Computed values

With r²SCAN+rVV10, we obtain for CdAg2Cs2As2 (space group C2/m) a formation energy of -0.3 eV atom⁻¹.
With r²SCAN+rVV10, we obtain for AlScNiS4 (space group Pnma) a formation energy of -1.3 eV atom⁻¹.
Calculations on Cu17Ca7O24 (space group Pmm2) with r²SCAN+U yield a formation energy of -1.5 eV atom⁻¹.
Calculations on Ir2Os3V9B22 (space group P-6m2) with r2SCAN yield a formation energy of -0.6 eV atom⁻¹.